Computed values

compound  symmetry  theory  remark  HfZrW4–HfZrIr4 mixing energy (F-43m endmembers as reference) [meV atom⁻¹]
HfZrIr2W2  Imm2  MACE-MPA-0 (machine-learned potential)  doubtful: the cell and its end members may not have kept one structure  -99.12
HfIr3WZr  R3m  MACE-MPA-0 (machine-learned potential)  doubtful: the cell and its end members may not have kept one structure  -108.1